Si: the Si(001) surface with 1 C, 2 F and 1 H added, and 1 Si removed, structure d996ce was studied in PBEsol, where its relative energy (starting structure = 0) equals -4.36 eV.